First-principles data

Ge dangling bond (backed by two O and one Ge) with B in place of the Ge near the interface of GeO2 on Ge(001) (model 2), d_int = 1.2 Å (in a-GeO2, from interface #1); HSE (remark: one site in one model; this method missed its lab check); isotropic hyperfine coupling constant A_iso of the 73Ge nucleus with the most spin density, charge state +1 -141.2 MHz